HfPt2Ga (space group P63/mmc)
functional: PBEsol
average DOS within approximately ±0.2 eV of the Fermi level: 0.418 states/eV per atom
Voigt–Reuss–Hill shear modulus: 72.36 GPa
Hill-averaged Young's modulus: 194.0 GPa
second-order elastic constant C11: 312.7 GPa
second-order elastic constant C12: 172.8 GPa
second-order elastic constant C13: 128.1 GPa